DFT results

TiTa2NbC4 in P2/m, #10 was studied in rev-vdW-DF2, where its DOS within ~0.4 eV of E_F equals 0.310 states/eV per atom. Within PBEsol, the (10-10) face of hexagonal trilithium phosphide in P63/mmc, #194 (14.6 Å thick layer) is found to have a calculated minimum direct energy gap of 0.416 eV.